Calculated properties

At the r2SCAN level, ScPt2Ga (#139) shows a D_calc of 13.26 g/cc, an average nearest-neighbor distance ⟨dNN⟩ of 2.792 angstrom, a lattice parameter a of 4.062 angstrom, a c-axis lattice parameter of 7.663 angstrom and a Ga-site bond length averaged over the 12 nearest neighbours of 2.819 angstrom.
At the r2SCAN+rVV10 level, YSc2GaO (#123) shows a V/N of 17.8 Å^3/atom.